| compound | space group | case | functional | remark | CBM effective mass [m₀] | measured |
|---|---|---|---|---|---|---|
| CsScTe2 | P63/mmc | - | LDA | - | 0.49 | - |
| ordered BeS0.5Te0.5 | Pmc21 | - | PBEsol | doubtful | 0.38 | - |
| MgAg2F8 | I422 | - | LDA | doubtful | 1.67 | - |
| SrPbF6 | R-3 | - | HSE06 | - | 0.91 | - |
| BaSrHf2O6 | R3m | - | r2SCAN | doubtful | 0.48 | - |
| orthorhombic tridymite (silica) | C2221 | sheared by +1.8% between the [001] and [100] axes | N12 | - | 0.62 | SiO2 (amorphous): electron mass 0.5 m_e (film, tunnelling effective mass, thermally grown thin oxide, Fowler-Nordheim tunnelling) |
| Nb2Ir2GaBi | I-42d | lattice fixed to that of Nb2Co2GaBi | vdW-DF2 | doubtful | 0.23 | - |
| PbHg2Zn3Se6 | Pmm2 | - | vdW-DF-cx | - | 0.10 | - |
| LiAgIn2Se4 | I-4 | biaxially strained by +2% in the (100) plane | r2SCAN | - | 0.15 | - |
| ordered Ta1.5Nb0.5O3 | P-1 | under uniaxial strain of -1.2% in the [100] direction | PBEsol | - | 1.54 | - |
| Ca4H6BrCl | C2/m | under uniaxial strain of +3% in the [010] direction | r2SCAN | doubtful | 0.60 | - |
| Cs5AgAs2 | R-3m | - | PBEsol+D3(BJ) | - | 0.45 | - |